DFT results

1. Cs3RbK4Cl8 in R-3m: r2SCAN+rVV10 formation energy -2.28 eV atom⁻¹
2. Ta3PdN in No. 63: r2SCAN meta-GGA formation energy -0.67 eV atom⁻¹